Calculated properties

According to DFT (PBE), monoclinic Al$_5$Co$_2$Rh$_3$ (space group C2/m) has a volume of 12.8 Å³/atom.

According to GLLB-SC, rhombohedral NaSbTe$_2$ (space group R-3m) (+3.6% strain along the [0001] axis, no transverse cell relaxation) has a mean electron mass of 0.17 m_e.

At the DFT (PBE) level, monoclinic ZnCoS$_2$ (space group Cm) shows a calculated band gap of 0.00 eV.

According to SevenNet-0 (machine-learned potential), MnCoNi4Al4 (space group P4mm) has an elastic constant C44 of 68.98 GPa.

At the WC level, orthorhombic NiFeB (space group Fmmm) (-3% biaxial strain parallel to (010), zero out-of-plane strain) shows a net moment of 0.52 μB/atom.

At the DFT (PBEsol) level, orthorhombic WMg (space group Cmmm) shows a lowest optical phonon at the zone centre (negative if imaginary) of 112.9 cm⁻¹.

At the GFN1-xTB (tight binding) level, Si5CGe4 (space group R3m) (+2% uniaxial strain along [0001]) shows a density of states within about 0.2 eV of the Fermi level of 0.074 states/eV per atom, an energy relative to the unstrained cell of 3.782 meV/atom and a uniaxial stress, positive in tension of 2.892 GPa.

According to revPBE+D3(BJ), CaC2-type lanthanum carbide (external pressure of 6 GPa) has a density of states within about 0.2 eV of the Fermi level of 0.323 states/eV per atom and a mean Fermi velocity of 7.508 10⁵ m/s.

According to TPSS, CuPt-ordered GaInSb$_2$ ((0001) in-plane biaxial strain of +2.4%) has an energy relative to the unstrained cell of 9.443 meV/atom and a mean in-plane stress, positive in tension of 1.921 GPa.

At the DFT (PBEsol) level, orthorhombic AuScSTe (space group Pmm2) shows a lowest optical phonon at the zone centre (negative if imaginary) of 54.13 cm⁻¹.

According to DFT (PBEsol), half-Heusler NiMnSb (space group F-43m) (remark: without LO-TO splitting) has a top optical phonon of 243 cm-1.

At the rev-vdW-DF2 level, orthorhombic MnNi (space group Amm2) (external pressure of 10 GPa) shows a net moment of 0.00 μB/atom.